First-principles data

## MgCN2 (space group #166)
r2SCAN+rVV10 results
Γ-point frequency of the computational cell's topmost phonon branch: 2144 cm^-1

## Sc2PSe (space group #123), lattice fixed to that of Sc2AsSe
PBEsol results
N(E) within ~0.2 eV of EF: 0.391 states/eV per atom
average vF: 6.304 10⁵ m/s
Drude ħω_p (rms average over x, y and z): 4.722 eV
basal-plane Drude plasma energy ħω_p: 4.690 eV
intraband plasma frequency ωp (E ∥ c): 4.785 eV
orientationally averaged ρλ figure of merit: 15.15 10⁻¹⁶ Ω m²

## YMgAl4 (space group #216)
HISS results
volume: 20 Å³/atom

## TaPt (space group #123)
PBEsol results
N(E) within ~0.2 eV of EF: 0.554 states/eV per atom
average vF: 6.312 10⁵ m/s

## CaZnHg4Se4Te2 (space group #8), under 4 GPa pressure
PBEsol results
volume: 28 Å³/atom

## Mg2Cd3SeTe4 (space group R3m), +0.8% biaxial strain in the (10-10) plane
PET-MAD-S 1.6 (machine-learned potential) results
energy difference ΔE with respect to the unstrained lattice: 0.821 meV atom⁻¹
average in-plane stress (σxx + σyy)/2 (tensile > 0): 0.477 GPa

## Mo2CSi (space group #44)
PBEsol results
bulk elastic modulus: 291 GPa

## CdZn2Se3 (space group #156), under 1.5 GPa pressure
PET-OMAD-S (machine-learned potential) results
volume: 24 Å³/atom